Simulation summary

Q: What does r²SCAN give for YPtGa [Pnma] (wavelength: 633, thickness: 10)?
A: The smallest eigenvalue of the plasma frequency tensor is 3.40 eV, the ratio of the second-largest to the largest principal plasma energy is 0.98, the R at 633 nm is 53 %, the plasmonic figure of merit −ε′/ε″ at 633 nm is 0.17, the perceptual lightness L* is 74 and the red–green coordinate a* is 3.

Task: estimate the r²SCAN result for wulfenite (lead(II) molybdate) [I4_1/a].
Answer: phonon thermal conductivity κph in the direction where it is highest, from the Boltzmann equation with r2SCAN at 300 K 1.40 W m-1 K-1